monoclinic Ti8ON3 (C2/m) | r²SCAN | elastic tensor component C44: 159 GPa | elastic tensor component C55: 44.2 GPa | elastic tensor component C66: 50.7 GPa | elastic tensor component C15: -2.1 GPa | elastic tensor component C25: -58.3 GPa | elastic tensor component C35: 48.4 GPa
tetragonal ordered Mg0.5Hg0.25Cd0.25Se (I-42m) | r2SCAN+rVV10 | elastic tensor component C11: 64.4 GPa | elastic tensor component C12: 46.8 GPa | elastic tensor component C13: 46.1 GPa | elastic tensor component C33: 60.3 GPa | elastic tensor component C44: 22.3 GPa | elastic tensor component C66: 22.5 GPa
Zr2PdAs2 (P63/mmc) | r²SCAN | elastic tensor component C11: 228 GPa | elastic tensor component C12: 149 GPa | elastic tensor component C13: 97.0 GPa | elastic tensor component C33: 163 GPa | elastic tensor component C44: 71.8 GPa
Cs2MnBr4 (Pnma) | r2SCAN+U+rVV10 | elastic tensor component C11: 29.7 GPa | elastic tensor component C12: 8.7 GPa | elastic tensor component C13: 8.6 GPa | elastic tensor component C22: 24.2 GPa | elastic tensor component C23: 7.3 GPa | elastic tensor component C33: 18.8 GPa
ErAsSe (Pnma) | r²SCAN | elastic tensor component C11: 148 GPa | elastic tensor component C12: 42.1 GPa | elastic tensor component C13: 42.9 GPa | elastic tensor component C22: 166 GPa | elastic tensor component C23: 56.1 GPa | elastic tensor component C33: 155 GPa
orthorhombic BaGa2AlGe (Imm2) | r²SCAN | elastic tensor component C44: 43.8 GPa | elastic tensor component C55: 53.3 GPa | elastic tensor component C66: 37.6 GPa
cubic Mn3Pd20P6 (Fm-3m) | r²SCAN | elastic tensor component C11: 234 GPa | elastic tensor component C12: 136 GPa | elastic tensor component C44: 36.2 GPa
Sc6Mg2N (Fm-3m) | r²SCAN | elastic tensor component C11: 104 GPa | elastic tensor component C12: 45.4 GPa | elastic tensor component C44: 64.6 GPa